First-principles data

| crystal | space group | functional | result |
|---|---|---|---|
| monoclinic RhSc<sub>3</sub>C<sub>4</sub> | C2/m, monoclinic | r2SCAN | stiffness coefficient c<sub>46</sub> -7.9 GPa |
| RbMnBr2Cl | R-3m | r2SCAN+U+rVV10 | n(Cl 3p) per atom summed over filled states 5.7; occupied Cl 3p band center relative to the valence band maximum -2.65 eV |